When CrWN2 (space group P-3m1) is calculated with WC (remark: doubtful), the density of states within about 0.4 eV of the Fermi level is 0.569 states/eV per atom.
We ran PBE+D3(BJ) on the zirconium molybdenum rhenium sulfide ZrMo2ReS8 (space group P3m1) (remark: doubtful) and found that its density of states within about 0.4 eV of the Fermi level is 0.282 states/eV per atom and its spin polarisation near the Fermi level is 16.26 %.
When the tantalum vanadium nitride Ta5VN6 (space group P-6) is calculated with rSCAN, the density of states within about 0.4 eV of the Fermi level is 0.157 states/eV per atom.
When the La-Sc-In compound La2ScIn9 (space group P-3m1) is calculated with PBE, the density of states within about 0.4 eV of the Fermi level is 0.486 states/eV per atom.
We ran PBEsol on Li3Ni3TeO8 (space group R-3m) ((0001) in-plane biaxial strain of -2.4%) and found that its density of states within about 0.4 eV of the Fermi level is 0.237 states/eV per atom, its spin polarisation near the Fermi level is 81.00 %, its largest spin moment on one atom is 1.261 μB and its mean in-plane stress, positive in tension is -8.105 GPa.
We ran PBE on the nickel gold oxide NiAu2O4 (space group I4_1/a) ((001) in-plane biaxial strain of +0.5%) (remark: doubtful) and found that its density of states within about 0.4 eV of the Fermi level is 0.427 states/eV per atom.
When ordered Hf0.25Ti0.75Si2 (space group Imm2) (shear strain of +4.5% between the [001] and [010] directions) is calculated with PBEsol, the density of states within about 0.4 eV of the Fermi level is 0.298 states/eV per atom.
We ran PBE on Tl2VCS (space group P-6m2) (in the ferromagnetic phase) and found that its density of states within about 0.4 eV of the Fermi level is 0.482 states/eV per atom and its spin polarisation near the Fermi level is 46.14 %.